First-principles data

vdW-DF3-opt1 run on monoclinic Al₂SSeTe (#9) finished: ΔEf = -0.85 eV/atom
LDA run on orthorhombic In₂STe₂ (#44) (remark: doubtful: it includes the strain energy of another functional's geometry) finished: ΔEf = -0.33 eV/atom
PBEsol run on tetragonal HfRu₂Sb₂ (#139) finished: ΔEf = 0.10 eV/atom
vdW-DF2 run on rhombohedral Bi₂Sb₆Sn₃ (#160) finished: ΔEf = 0.04 eV/atom
r2SCAN+SOC run on trigonal Bi₂La₃Sb (#164) finished: ΔEf = -1.38 eV/atom
PET-OMat-S (machine-learned potential) run on Sc3Sn (P63/mmc) finished: ΔEf = -0.45 eV/atom
SOGGA11 run on tetragonal BeGeK₂Te₄ (#82) (remark: doubtful: it includes the strain energy of another functional's geometry) finished: ΔEf = -0.50 eV/atom
r²SCAN run on orthorhombic ordered In₀.₈Ga₀.₂Sb (#44) finished: ΔEf = -0.23 eV/atom
MACE-MPA-0 (machine-learned potential) run on cubic Ag₅Mg (#216) finished: ΔEf = 0.01 eV/atom
r²SCAN run on rhombohedral Al₂BiIn₃P₄ (#160) finished: ΔEf = -0.32 eV/atom
HSE06 run on MoPdNi2Ge2 (P4mm) finished: ΔEf = -0.28 eV/atom
r2SCAN+rVV10 run on CsRbCd2P2 (P4mm) (remark: doubtful: it includes the strain energy of another functional's geometry) finished: ΔEf = -0.46 eV/atom